First-principles data

Task: estimate the rev-vdW-DF2 result for a 6-atom Fe cluster on bare β-Si3N4(0001) (unreacted with the surface) (remark: the same calculation in r2SCAN+rVV10 missed its lab check; its magnetic state differs between methods; the surface is metastable, as it has a lower form; the flat form isn't level).
Answer: energy difference between heaped or upright and flat-lying structures (former minus latter) 0.72 eV

Task: estimate the r²SCAN+rVV10 result for a cluster of 3 Co atoms on α-cristobalite SiO2(101) terminated by 2.4 OSi(CH3)3 and 2.4 OH groups per square nanometer (unreacted with the surface) (remark: this method missed its lab check; may include a change of the surface itself; an atom lies within the surface; rests on an intact structure that is metastable against reacting with the surface; the flat form isn't level).
Answer: energy difference between heaped or upright and flat-lying structures (former minus latter) 0.01 eV

Q: What does r²SCAN+rVV10 give for In4/Pt(111) (unreacted with the surface) (remark: this method missed its lab check; the program warned about an electronic state)?
A: The energy difference between heaped or upright and flat-lying structures (former minus latter) is 1.44 eV.

Task: estimate the r²SCAN+rVV10 result for Zn_5/TiO2(110) (rutile, clean surface) (unreacted with the surface) (remark: this method missed its lab check; depends on the slab's thickness; the flat form isn't level).
Answer: energy difference between heaped or upright and flat-lying structures (former minus latter) 0.07 eV